{"formula": "tetragonal BaSr₂InO", "sg": "P4/mmm", "case": "neutral missing O atom (VO), 30-atom cell", "xc": "r2SCAN meta-GGA", "mean outward shift of the defect site's first shell of neighbours [Å]": 0.148, "largest shift of a host atom [Å]": 0.179}
{"formula": "tetragonal Pb₄CdS₃Se₂(1 0 0)", "sg": "I4mm", "case": "6.3 Å film", "xc": "DFT (PBEsol)", "work function [eV]": 4.3}
{"formula": "Cs2KRbCa4Bi4", "sg": "I4mm", "xc": "WC", "calculated band gap [eV]": 0.9}
{"formula": "D0c Pt₃Al", "case": "Ge incorporated on the Pt sublattice (GePt) (site 1 of 2), 1 in 24", "xc": "r2SCAN+SOC", "remark": "doubtful: it includes the strain energy of another functional's geometry", "substitution energy [eV]": 0.0}
{"formula": "orthorhombic InAl₂AsSb₂(0 1 0)", "sg": "Imm2", "case": "19.4 Å film", "xc": "PBEsol+SOC", "ionization potential [eV]": 4.8}
{"formula": "rhombohedral Ca₄NiO₆", "sg": "R-3c", "case": "Sc incorporated on the Ca sublattice (ScCa) (8-fold site), 12.5% Sc", "xc": "HSE06 hybrid DFT", "remark": "doubtful", "calculated widest gap near the Fermi level [eV]": 2.145}
{"formula": "monoclinic Zr₂Ti₃Ge₄(0 1 0)", "sg": "P2₁/c", "case": "3.4 Å film", "xc": "DFT-LDA", "density of states within about 0.2 eV of the Fermi level [states/eV per atom]": 1.267}
{"formula": "LuCo2Ge2", "sg": "I4/mmm", "case": "Ta substituting for Lu, 1 in 5", "xc": "HSE06 hybrid DFT", "substitution energy [eV]": 2.8}
{"formula": "Zr5AlPb2", "sg": "I4/mcm", "case": "(101) surface, 12.3 Å film", "xc": "r2SCAN+rVV10", "remark": "doubtful: it includes the strain energy of another functional's geometry", "surface energy [J/m²]": 1.8}
{"formula": "cubic MnAu₂Ga(1 1 0)", "sg": "Fm-3m", "case": "4.5 Å film", "xc": "PBEsol+SOC", "net magnetic moment [μB per atom]": 1.1}
{"formula": "rhombohedral Mg₅Y", "sg": "R32", "case": "neutral C interstitial (Cᵢ), 24-atom cell, Mg-rich", "xc": "LAK", "remark": "doubtful: it includes the strain energy of another functional's geometry", "formation energy [eV]": 0.7}
{"formula": "monoclinic Sc₄CNS₂", "sg": "P2/m", "xc": "HISS", "density of states within about 0.4 eV of the Fermi level [states/eV per atom]": 0.206}
{"formula": "1T'-TaTe2", "sg": "C2/m", "case": "I substituting for Te (site 2 of 3), 1 in 18", "xc": "r2SCAN meta-GGA", "remark": "doubtful: the cells may differ in a second way, such as a distortion that only some of them made, so their differences needn't come from the stated change", "density of states within about 0.4 eV of the Fermi level [states/eV per atom]": 0.355}
{"formula": "hexagonal AuCu₂", "sg": "P6₃/mmc", "case": "neutral missing Cu atom (VCu) (12-fold site), 36-atom cell, Cu-rich", "xc": "PET-MAD-S 1.6 (machine-learned potential)", "formation energy [eV]": 0.5}
{"formula": "V3W5", "sg": "P4/mmm", "xc": "DFT (PBEsol)", "remark": "without LO-TO splitting", "highest zone-center phonon frequency [cm⁻¹]": 324}
{"formula": "monoclinic nickel tungsten oxide (NiWO₄)", "sg": "P2/c", "case": "Fe incorporated on the Ni sublattice (FeNi), 1 in 4", "xc": "HSE06 hybrid DFT", "calculated gap between filled and empty levels [eV]": 1.181, "net spin moment of the cell [μB]": 10, "largest spin moment on one atom [μB]": 3.635}